DFT results

At the DFT (r2SCAN) level, Ge4SbPTe4 (R3m) shows a density of 5.81 g/cm³, an energy above competing phases of 84 meV/atom and a cohesive energy of 3.05 eV/atom.
At the DFT (r2SCAN) level, Y3AgCuAuTe6 (P3) shows a density of 6.40 g/cm³, an energy above competing phases of 60 meV/atom and a cohesive energy of 4.05 eV/atom.
According to r2SCAN+U, Sr3WO6 (P1) has a density of 6.29 g/cm³ and an energy above competing phases of -35 meV/atom.
According to DFT (r2SCAN), Ta4W7O31 (Cm) has a density of 7.14 g/cm³, an energy above competing phases of 25 meV/atom and a cohesive energy of 6.73 eV/atom.
At the DFT (r2SCAN) level, MgZn2O3 (Cmc21) shows a density of 4.76 g/cm³, an energy above competing phases of 33 meV/atom and a cohesive energy of 4.24 eV/atom.
According to DFT (r2SCAN), LuHfPt2SnBi (P-4m2) has a density of 13.07 g/cm³, an energy above competing phases of 21 meV/atom and a cohesive energy of 5.67 eV/atom.
According to DFT (r2SCAN), α-cristobalite GeO2 (P41212) has a density of 3.94 g/cm³, an energy above competing phases of 72 meV/atom and a cohesive energy of 4.93 eV/atom. In the lab, GeO2 (phase not stated) shows a density of 4.25 g/cm³. In the lab, GeO2 (rutile, P42/mnm) shows a cohesive energy of 340.9 kcal/mol.
According to DFT (r2SCAN), Tc4Os2CN (P-6m2) has a density of 13.93 g/cm³, a cohesive energy of 6.83 eV/atom and a states at Fermi level of 0.513 per eV per atom.